AgTeSe$_{3}$ (C2/m, no. 12) / r2SCAN+rVV10 / average volume per atom 28.4 Å³/atom
Ta$_{2}$Co$_{2}$InSb (I-42d, no. 122) / r2SCAN meta-GGA / Pugh's ratio B/G 1.92 / longitudinal speed of sound 5.11 km/s / transverse speed of sound 2.84 km/s / average sound speed v$_{avg}$ 3.16 km/s / Debye temp. 364 K / lower limit of lattice thermal conductivity 0.90 W m⁻¹ K⁻¹